Calculated properties

According to r2SCAN meta-GGA, molybdenum at the Σ7 (21-30)[0001] symmetric tilt grain boundary in hcp ruthenium (areal solute density 1/0.61 nm⁻²) (remark: not checked against measurements; the host has moments that may be an artifact) has a surface binding energy of the solute relative to a substitutional site in bulk Ru, negative for binding, at the most stable site on either fracture surface of -0.31 eV.

At the r2SCAN meta-GGA level, copper at the coincidence-lattice interface of ruthenium (0001) with the titanium-terminated (111) face of TiN (1 solute per 1.01 nm², 16:13 surface unit cell match, twist angle 13.9°, TiN strain 0.3% and 0.3%) (remark: not checked against measurements; an idealized interface, with no sites tried inside the TiN; the conductor would break within itself first) shows a surface segregation energy, substitutional solute in bulk Ru to the TiN fracture surface, negative if bound of -0.72 eV.